Calculated properties

Task: estimate the PBE result for a sheet of MnP2GeS6 (on the lattice of MnP2GeSe6).
Answer: highest spin moment of any atom 4.266 μ_B

Task: estimate the LAK result for BaSr2Ti3O9 in P4/mmm.
Answer: average electron effective mass 0.64 m_0